First-principles data

[r2SCAN] amorphous InGaZnO4, In atom (neighbours O at 2.04, 2.12, 2.12, 2.14 and 2.29 Å; nearest metal Zn at 2.97 Å; 4.86 Å from the defect) at an O vacancy (charge +1; the missing O was bonded to 3 In and 1 Ga; nearest metals In at 2.1 Å, In at 2.3 Å, Ga at 2.3 Å, In at 2.5 Å and Ga at 3.4 Å) (remark: a learned potential made the glass; it may ionize in a larger cell; this form is never the stable one in HSE06): s-channel spin population in the atom's projector augmented-wave sphere = 0.007 electrons, atomic p spin population (PAW sphere) = 0.001 electrons, atomic d spin population ρ_d within the PAW radius = 0.000 electrons